1. rutile stannic oxide, substitutional scandium on the tin site, charge +1, spin 1, about C2v symmetry, nucleus: Sn with 6 O at 2.00 to 2.18 Å, 2.18 Å from the atom with the most spin, mean of 2 alike: DD-PBE0 on HSE06 geometries (remark: the isotropic part lacks core polarization) isotropic ¹¹⁹Sn hyperfine coupling a 60.4 MHz, axial ¹¹⁹Sn hyperfine coupling b (A∥ = a + 2b) 2.36 MHz